compound & system & functional & remark & result \\
\hline
baddeleyite-type hafnia & C$_\text{O}$-C$_\text{O}$ pair & HSE06 & C_O–C_O(+6) may not be converged; a level of C_O–C_O may be missing & binding energy for (C$_\text{O}$–C$_\text{O}$)[+6] from C$_\text{O}$[+3] + C$_\text{O}$[+3] (positive if bound) 2.23 eV \\
GaN (gallium nitride) & Li$_\text{Ga}$-F$_\text{i}$ pair & HSE06 & Li_Ga–F_i(0) can rearrange into a lower defect; Li_Ga–F_i can rearrange into a lower defect; F_i can rearrange into a lower defect & binding energy for (Li$_\text{Ga}$–F$_\text{i}$)[0] from Li$_\text{Ga}$[-1] + F$_\text{i}$[+1] (positive if bound) 2.38 eV \\